A nearest-neighbor C<sub>S</sub>–W<sub>Mo</sub> pair in 2H-molybdenum(IV) sulfide in P6<sub>3</sub>/mmc (2H, expt. lattice constants, q = -1, Cs defect symmetry) was studied in r²SCAN, where its length of the defect's C-W bond equals 2.038 Å and its total spin moment m<sub>spin</sub> equals 1 Bohr magnetons. Within PBEsol at r²SCAN's lattice, a nearest-neighbor C<sub>O</sub>–W<sub>Hf</sub> pair in ordered Hf<sub>0.5</sub>Zr<sub>0.5</sub>O<sub>2</sub> in Pc (polar orthorhombic phase, alternating Hf and Zr (001) planes, 0 charge state, 3-fold coordinated O site, C1 symmetry) is found to have a length of the defect's C-W bond of 1.796 Å.